Relaxed structures from a DFT study of the Sb vacancy at the Al core of the 30° Shockley partial in AlSb (F-43m)

They can include metastable forms and reference structures, such as a clean host or a free molecule. Learned potentials proposed many of the starting structures, and made any amorphous part.

The defect in the perfect supercell (Al288Sb287, charge -1), relaxed in r2SCAN:
575
Lattice="22.7057 -21.4071 0 22.7057 21.4071 0 0 0 17.4789" pbc="T T T"
Sb 30.236 -8.016 0.003
Sb 32.774 -4.429 0.002
Al 34.051 -10.677 2.15
Sb 34.024 -8.003 2.136
Al 36.554 -7.137 2.147
Al 21.44 -17.838 2.181
Sb 21.442 -15.162 2.181
Sb 29.011 -15.158 2.18
Al 16.397 -14.269 2.181
Al 23.965 -14.268 2.182
Sb 16.399 -11.592 2.181
Sb 23.966 -11.593 2.183
Sb 31.532 -11.585 2.175
Al 11.352 -10.702 2.18
Al 18.923 -10.7 2.182
Al 26.492 -10.702 2.182
Sb 11.354 -8.025 2.181
Sb 18.928 -8.024 2.182
Sb 26.48 -8.026 2.193
Al 13.878 -7.132 2.182
Al 21.454 -7.134 2.183
Al 29.003 -7.136 2.196
Sb 6.305 -4.458 2.18
Sb 13.877 -4.456 2.181
Sb 21.451 -4.458 2.183
Sb 29.013 -4.459 2.188
Sb 36.57 -4.459 2.173
Al 8.828 -3.564 2.18
Al 16.402 -3.564 2.182
Al 23.978 -3.571 2.183
Al 31.534 -3.559 2.195
Al 39.09 -3.57 2.175
Sb 1.258 -0.891 2.18
Sb 8.829 -0.888 2.18
Sb 16.399 -0.887 2.181
Sb 23.972 -0.894 2.183
Sb 31.532 -0.883 2.192
Sb 39.099 -0.892 2.179
Al 3.78 0.003 2.18
Al 11.352 0.007 2.18
Al 18.924 0.003 2.182
Al 26.498 -0.007 2.183
Al 34.058 -0.002 2.18
Al 41.62 0 2.179
Sb 3.782 2.679 2.18
Sb 11.35 2.683 2.179
Sb 18.921 2.68 2.179
Sb 26.492 2.672 2.182
Sb 34.057 2.677 2.182
Sb 41.624 2.677 2.18
Al 6.305 3.575 2.18
Al 13.87 3.587 2.172
Al 21.445 3.569 2.18
Al 29.017 3.56 2.181
Al 36.579 3.569 2.181
Sb 21.441 6.246 2.177
Sb 29.013 6.239 2.18
Sb 36.58 6.246 2.181
Sb 13.863 6.266 2.163
Al 8.828 7.149 2.177
Al 23.965 7.135 2.18
Al 31.535 7.134 2.18
Al 16.387 7.152 2.17
Sb 16.376 9.828 2.157
Sb 23.962 9.812 2.177
Sb 31.535 9.812 2.18
Al 18.903 10.71 2.169
Al 26.486 10.702 2.18
Sb 18.896 13.385 2.161
Sb 26.486 13.379 2.179
Al 21.424 14.272 2.171
Al 29.009 14.273 2.18
Sb 21.437 16.948 2.177
Al 23.96 17.84 2.179
Sb 12.601 9.829 4.343
Sb 15.116 13.387 4.341
Al 22.7 -21.406 4.365
Sb 22.703 -18.729 4.365
Al 25.226 -17.835 4.366
Sb 17.658 -15.162 4.366
Sb 25.228 -15.16 4.366
Al 20.181 -14.269 4.367
Al 27.752 -14.265 4.366
Sb 12.614 -11.593 4.366
Sb 20.183 -11.593 4.368
Sb 27.752 -11.591 4.368
Al 15.137 -10.7 4.366
Al 22.708 -10.702 4.369
Al 30.278 -10.698 4.366
Sb 15.142 -8.024 4.367
Sb 22.707 -8.026 4.374
Sb 30.273 -8.024 4.378
Al 10.091 -7.133 4.365
Al 17.668 -7.133 4.369
Al 25.232 -7.136 4.382
Al 32.799 -7.137 4.367
Sb 10.091 -4.457 4.365
Sb 17.665 -4.457 4.367
Sb 25.233 -4.46 4.374
Sb 32.794 -4.459 4.378
Sb 40.357 -4.458 4.361
Al 5.041 -3.566 4.364
Al 12.614 -3.563 4.365
Al 20.191 -3.567 4.37
Al 27.76 -3.573 4.378
Al 35.317 -3.573 4.364
Sb 5.043 -0.889 4.365
Sb 12.614 -0.886 4.365
Sb 20.187 -0.891 4.367
Sb 27.754 -0.895 4.373
Sb 35.316 -0.894 4.367
Sb 42.884 -0.891 4.364
Al 7.566 0.006 4.365
Al 15.136 0.011 4.363
Al 22.713 -0.003 4.369
Al 30.277 -0.001 4.38
Al 37.837 -0.002 4.365
Sb 7.567 2.681 4.365
Sb 15.132 2.689 4.359
Sb 22.708 2.675 4.365
Sb 30.274 2.676 4.372
Sb 37.84 2.676 4.366
Al 10.089 3.578 4.364
Al 17.657 3.577 4.361
Al 25.233 3.563 4.368
Al 32.797 3.566 4.368
Al 40.362 3.569 4.365
Sb 25.228 6.24 4.364
Sb 32.796 6.244 4.366
Sb 10.087 6.252 4.362
Sb 17.651 6.254 4.356
Al 20.176 7.141 4.36
Al 27.753 7.129 4.367
Al 35.319 7.137 4.366
Al 12.608 7.154 4.355
Sb 20.171 9.817 4.355
Sb 27.75 9.808 4.364
Al 15.125 10.713 4.353
Al 22.695 10.705 4.36
Al 30.272 10.703 4.364
Sb 22.692 13.382 4.357
Sb 30.273 13.38 4.364
Al 17.64 14.272 4.353
Al 25.218 14.272 4.361
Sb 25.224 16.948 4.363
Al 20.173 17.839 4.362
Al 34.056 -10.691 6.542
Sb 11.353 -8.025 6.55
Al 36.569 -7.137 6.54
Sb 6.305 -4.458 6.549
Al 8.828 -3.564 6.55
Al 16.401 -3.563 6.55
Al 39.094 -3.571 6.548
Sb 1.258 -0.89 6.549
Sb 8.829 -0.888 6.55
Sb 16.399 -0.887 6.547
Al 3.781 0.004 6.55
Al 11.352 0.007 6.55
Al 18.924 0.004 6.55
Al 41.62 0 6.55
Sb 11.35 2.683 6.549
Sb 18.92 2.68 6.545
Al 13.872 3.581 6.546
Al 21.445 3.57 6.548
Sb 21.441 6.246 6.544
Sb 13.867 6.258 6.543
Al 8.83 7.147 6.55
Al 16.392 7.145 6.544
Al 23.965 7.136 6.547
Sb 16.388 9.82 6.54
Sb 23.962 9.812 6.544
Sb 31.534 9.812 6.55
Al 18.911 10.708 6.543
Al 26.486 10.703 6.547
Sb 18.906 13.384 6.541
Sb 26.486 13.38 6.544
Al 21.431 14.273 6.545
Al 29.009 14.273 6.547
Sb 21.438 16.949 6.547
Al 23.961 17.84 6.548
Al 21.441 -17.837 6.55
Sb 21.444 -15.16 6.551
Sb 29.012 -15.158 6.551
Al 16.397 -14.269 6.551
Al 23.967 -14.267 6.552
Sb 16.399 -11.593 6.551
Sb 23.971 -11.592 6.553
Sb 31.533 -11.588 6.554
Al 11.351 -10.702 6.55
Al 18.923 -10.7 6.553
Al 26.497 -10.7 6.558
Sb 18.93 -8.024 6.557
Sb 26.503 -8.025 6.563
Sb 34.047 -8.019 6.574
Al 13.877 -7.132 6.551
Al 21.457 -7.134 6.564
Al 29.033 -7.141 6.583
Sb 13.877 -4.456 6.55
Sb 21.453 -4.458 6.557
Sb 29.02 -4.464 6.564
Sb 36.574 -4.459 6.553
Al 23.981 -3.572 6.564
Al 31.548 -3.584 6.582
Sb 23.973 -0.894 6.557
Sb 31.539 -0.903 6.562
Sb 39.1 -0.892 6.55
Al 26.5 -0.009 6.563
Al 34.059 -0.007 6.556
Sb 3.783 2.679 6.55
Sb 26.492 2.67 6.556
Sb 34.057 2.673 6.552
Sb 41.624 2.677 6.55
Al 6.306 3.575 6.55
Al 29.017 3.557 6.563
Al 36.578 3.567 6.551
Sb 29.013 6.237 6.555
Sb 36.58 6.245 6.551
Al 31.534 7.134 6.551
Al 22.701 -21.405 8.734
Sb 22.704 -18.729 8.735
Al 25.227 -17.834 8.735
Sb 17.659 -15.161 8.736
Sb 25.23 -15.159 8.736
Al 20.183 -14.267 8.736
Al 27.753 -14.261 8.737
Sb 12.613 -11.595 8.735
Sb 20.186 -11.591 8.737
Sb 27.758 -11.588 8.741
Al 15.136 -10.702 8.736
Al 22.711 -10.698 8.739
Sb 15.137 -8.025 8.736
Sb 22.731 -8.023 8.748
Al 10.089 -7.133 8.734
Al 17.662 -7.132 8.738
Sb 10.09 -4.457 8.735
Sb 17.662 -4.455 8.736
Sb 25.247 -4.462 8.748
Sb 40.358 -4.458 8.735
Al 5.043 -3.565 8.734
Al 12.614 -3.564 8.735
Al 20.188 -3.565 8.739
Al 35.312 -3.582 8.749
Sb 5.044 -0.889 8.734
Sb 12.613 -0.888 8.734
Sb 20.184 -0.889 8.736
Sb 27.761 -0.906 8.748
Sb 35.317 -0.9 8.74
Sb 42.885 -0.891 8.734
Al 7.567 0.006 8.735
Al 15.137 0.004 8.732
Al 22.71 0 8.739
Al 37.835 -0.004 8.736
Sb 7.567 2.681 8.735
Sb 15.136 2.679 8.727
Sb 22.705 2.677 8.735
Sb 30.279 2.653 8.746
Sb 37.84 2.675 8.735
Al 10.09 3.578 8.734
Al 17.659 3.573 8.731
Al 25.23 3.566 8.738
Al 32.795 3.562 8.738
Al 40.362 3.569 8.735
Sb 17.657 6.248 8.727
Sb 25.226 6.244 8.733
Sb 32.795 6.241 8.736
Sb 10.088 6.252 8.736
Al 20.18 7.138 8.729
Al 27.75 7.135 8.736
Al 35.317 7.135 8.736
Al 12.607 7.153 8.733
Sb 12.602 9.83 8.732
Sb 20.178 9.814 8.726
Sb 27.748 9.812 8.733
Al 15.125 10.713 8.729
Al 22.701 10.704 8.729
Al 30.271 10.704 8.734
Sb 15.117 13.385 8.73
Sb 22.704 13.381 8.725
Sb 30.271 13.381 8.733
Al 17.642 14.273 8.731
Al 25.225 14.272 8.73
Sb 25.226 16.949 8.733
Al 20.174 17.839 8.733
Al 30.286 -10.69 8.75
Sb 30.289 -8.019 8.774
Al 32.83 -7.158 8.829
Al 25.268 -7.138 8.766
Sb 32.795 -4.475 8.772
Al 27.781 -3.587 8.768
Al 30.291 -0.034 8.763
Al 21.442 -17.835 10.92
Sb 21.445 -15.159 10.921
Sb 29.014 -15.156 10.921
Al 16.396 -14.27 10.92
Al 23.969 -14.264 10.921
Sb 16.398 -11.593 10.92
Sb 23.973 -11.589 10.922
Sb 31.536 -11.581 10.937
Al 11.351 -10.702 10.92
Al 18.922 -10.7 10.921
Al 26.499 -10.692 10.929
Al 34.049 -10.644 10.921
Sb 11.351 -8.025 10.92
Sb 18.926 -8.024 10.921
Sb 26.552 -8.02 10.948
Al 13.875 -7.133 10.921
Al 21.452 -7.134 10.924
Al 36.525 -7.146 10.92
Sb 6.305 -4.458 10.919
Sb 13.876 -4.456 10.92
Sb 21.45 -4.457 10.923
Sb 29.049 -4.485 10.945
Sb 36.57 -4.464 10.934
Al 8.828 -3.565 10.919
Al 16.4 -3.563 10.921
Al 23.979 -3.571 10.928
Al 39.086 -3.572 10.919
Sb 1.26 -0.889 10.919
Sb 8.828 -0.889 10.919
Sb 16.398 -0.887 10.919
Sb 23.971 -0.893 10.923
Sb 31.55 -0.949 10.947
Sb 39.1 -0.894 10.92
Al 3.782 0.005 10.919
Al 11.351 0.005 10.919
Al 18.923 0.004 10.921
Al 26.498 -0.007 10.928
Al 34.052 -0.012 10.927
Al 41.62 0 10.919
Sb 3.784 2.68 10.92
Sb 11.351 2.68 10.918
Sb 18.92 2.68 10.918
Sb 26.491 2.672 10.922
Sb 34.056 2.67 10.921
Sb 41.625 2.677 10.92
Al 6.306 3.577 10.92
Al 13.875 3.57 10.913
Al 21.444 3.57 10.919
Al 29.015 3.561 10.922
Al 36.577 3.564 10.921
Sb 13.876 6.242 10.907
Sb 21.441 6.246 10.916
Sb 29.012 6.24 10.919
Sb 36.579 6.242 10.92
Al 16.395 7.143 10.912
Al 23.964 7.136 10.918
Al 31.534 7.135 10.92
Al 8.829 7.157 10.921
Sb 16.393 9.816 10.911
Sb 23.963 9.813 10.916
Sb 31.533 9.812 10.919
Al 18.914 10.706 10.912
Al 26.486 10.704 10.918
Sb 18.925 13.381 10.905
Sb 26.486 13.381 10.917
Al 21.444 14.273 10.911
Al 29.009 14.273 10.919
Sb 21.441 16.95 10.916
Al 23.963 17.842 10.918
Al 29.121 -7.17 11.043
Al 31.603 -3.654 11.04
Sb 33.994 -7.98 11.093
Al 22.703 -21.403 13.104
Sb 22.706 -18.726 13.104
Al 25.229 -17.831 13.104
Sb 17.658 -15.163 13.105
Sb 25.233 -15.154 13.105
Al 20.181 -14.269 13.105
Al 27.759 -14.252 13.105
Sb 12.613 -11.594 13.104
Sb 20.183 -11.593 13.106
Sb 27.766 -11.577 13.106
Al 15.136 -10.701 13.105
Al 22.709 -10.7 13.106
Al 30.282 -10.616 13.11
Sb 15.138 -8.025 13.105
Sb 22.714 -8.025 13.107
Al 10.089 -7.133 13.105
Al 17.663 -7.133 13.106
Al 25.245 -7.14 13.108
Sb 10.09 -4.457 13.105
Sb 17.662 -4.456 13.106
Sb 25.241 -4.462 13.11
Sb 40.362 -4.456 13.1
Al 5.042 -3.566 13.104
Al 12.614 -3.563 13.105
Al 20.188 -3.566 13.107
Al 27.776 -3.584 13.114
Al 35.244 -3.603 13.108
Sb 5.043 -0.89 13.104
Sb 12.613 -0.887 13.105
Sb 20.184 -0.889 13.106
Sb 27.758 -0.902 13.11
Sb 35.309 -0.911 13.105
Sb 42.887 -0.889 13.103
Al 7.566 0.004 13.104
Al 15.137 0.006 13.105
Al 22.71 -0.001 13.107
Al 30.285 -0.013 13.107
Al 37.829 -0.012 13.104
Sb 7.566 2.679 13.104
Sb 15.134 2.682 13.103
Sb 22.706 2.677 13.104
Sb 30.275 2.668 13.106
Sb 37.837 2.67 13.104
Al 10.089 3.576 13.103
Al 17.658 3.574 13.103
Al 25.23 3.566 13.106
Al 32.796 3.564 13.105
Al 40.36 3.566 13.104
Sb 10.088 6.249 13.102
Sb 17.655 6.249 13.1
Sb 25.227 6.243 13.103
Sb 32.795 6.243 13.105
Al 12.614 7.135 13.09
Al 20.178 7.14 13.101
Al 27.75 7.133 13.104
Al 35.318 7.136 13.104
Sb 12.609 9.8 13.071
Sb 20.177 9.815 13.099
Sb 27.749 9.811 13.103
Al 15.122 10.716 13.092
Al 22.699 10.705 13.101
Al 30.271 10.704 13.104
Sb 15.15 13.389 13.068
Sb 22.699 13.381 13.101
Sb 30.272 13.381 13.104
Al 17.663 14.274 13.088
Al 25.222 14.272 13.103
Sb 25.225 16.948 13.103
Al 20.176 17.841 13.101
Sb 30.567 -7.959 13.16
Sb 32.831 -4.747 13.158
Al 34.004 -10.637 15.192
Al 29.069 -7.164 15.228
Al 36.498 -7.106 15.185
Al 31.579 -3.611 15.229
Al 21.443 -17.834 15.289
Sb 21.445 -15.158 15.29
Sb 29.004 -15.166 15.289
Al 16.396 -14.27 15.29
Al 23.969 -14.265 15.29
Sb 16.398 -11.593 15.29
Sb 23.971 -11.59 15.291
Sb 31.509 -11.603 15.273
Al 11.351 -10.702 15.289
Al 18.922 -10.7 15.29
Al 26.497 -10.695 15.287
Sb 11.352 -8.025 15.29
Sb 18.926 -8.024 15.291
Sb 26.515 -8.023 15.285
Al 13.876 -7.133 15.29
Al 21.452 -7.134 15.291
Sb 6.305 -4.458 15.289
Sb 13.876 -4.456 15.29
Sb 21.449 -4.458 15.292
Sb 29.036 -4.477 15.293
Sb 36.582 -4.431 15.271
Al 8.828 -3.564 15.29
Al 16.4 -3.564 15.291
Al 23.977 -3.571 15.291
Al 39.1 -3.557 15.283
Sb 1.257 -0.892 15.289
Sb 8.829 -0.888 15.29
Sb 16.399 -0.887 15.29
Sb 23.971 -0.893 15.292
Sb 31.541 -0.917 15.284
Sb 39.105 -0.881 15.288
Al 3.779 0.001 15.289
Al 11.352 0.007 15.289
Al 18.923 0.003 15.29
Al 26.498 -0.006 15.29
Al 34.054 -0.009 15.286
Al 41.625 0.006 15.288
Sb 3.779 2.676 15.29
Sb 11.351 2.682 15.288
Sb 18.92 2.68 15.288
Sb 26.491 2.673 15.291
Sb 34.057 2.672 15.29
Sb 41.627 2.682 15.289
Al 6.301 3.569 15.289
Al 13.873 3.579 15.288
Al 21.444 3.57 15.289
Al 29.015 3.562 15.29
Al 36.578 3.565 15.289
Sb 21.441 6.246 15.287
Sb 29.012 6.24 15.289
Sb 36.58 6.244 15.289
Sb 13.87 6.254 15.284
Al 8.819 7.138 15.285
Al 16.392 7.148 15.283
Al 23.965 7.136 15.288
Al 31.534 7.135 15.289
Sb 16.385 9.821 15.279
Sb 23.963 9.813 15.287
Sb 31.534 9.812 15.289
Al 18.908 10.707 15.283
Al 26.486 10.703 15.288
Sb 18.91 13.383 15.283
Sb 26.486 13.38 15.288
Al 21.433 14.271 15.287
Al 29.009 14.273 15.289
Sb 21.438 16.948 15.287
Al 23.96 17.839 15.288
Al 34.081 -8.043 15.383
Al 32.749 -7.105 17.393
Sb 12.573 9.86 17.412
Sb 15.075 13.403 17.408
Sb 22.702 -18.73 17.474
Al 25.225 -17.836 17.475
Sb 17.659 -15.16 17.475
Sb 25.226 -15.161 17.476
Al 20.182 -14.268 17.475
Al 27.749 -14.264 17.474
Sb 12.613 -11.594 17.474
Sb 20.184 -11.591 17.475
Sb 27.752 -11.591 17.475
Al 15.137 -10.701 17.475
Al 22.709 -10.7 17.475
Al 30.277 -10.688 17.465
Sb 15.139 -8.024 17.475
Sb 22.717 -8.024 17.475
Al 10.09 -7.133 17.475
Al 17.664 -7.133 17.476
Al 25.248 -7.136 17.47
Sb 10.091 -4.457 17.475
Sb 17.663 -4.456 17.476
Sb 25.239 -4.46 17.477
Sb 40.355 -4.459 17.468
Al 5.042 -3.565 17.474
Al 12.614 -3.563 17.475
Al 20.188 -3.566 17.477
Al 27.769 -3.579 17.466
Al 35.306 -3.576 17.463
Sb 5.044 -0.889 17.474
Sb 12.614 -0.887 17.474
Sb 20.185 -0.89 17.476
Sb 27.756 -0.9 17.476
Sb 35.316 -0.894 17.474
Sb 42.883 -0.892 17.473
Al 7.567 0.006 17.474
Al 15.137 0.007 17.475
Al 22.711 -0.001 17.476
Al 30.282 -0.017 17.469
Al 37.835 0 17.473
Al 45.405 0.001 17.474
Sb 7.567 2.681 17.474
Sb 15.135 2.683 17.472
Sb 22.706 2.676 17.474
Sb 30.276 2.666 17.473
Sb 37.84 2.678 17.475
Al 10.09 3.58 17.473
Al 17.659 3.575 17.472
Al 25.231 3.566 17.475
Al 32.796 3.564 17.474
Al 40.362 3.57 17.474
Sb 25.227 6.243 17.474
Sb 32.796 6.243 17.474
Sb 10.087 6.254 17.47
Sb 17.654 6.25 17.469
Al 20.178 7.14 17.471
Al 27.751 7.133 17.474
Al 35.318 7.136 17.474
Al 12.6 7.177 17.455
Sb 20.174 9.815 17.468
Sb 27.749 9.811 17.473
Al 15.103 10.729 17.45
Al 22.698 10.704 17.471
Al 30.272 10.704 17.474
Sb 22.699 13.381 17.471
Sb 30.272 13.381 17.474
Al 17.615 14.271 17.453
Al 25.222 14.272 17.473
Sb 25.225 16.948 17.473
Al 20.172 17.837 17.472
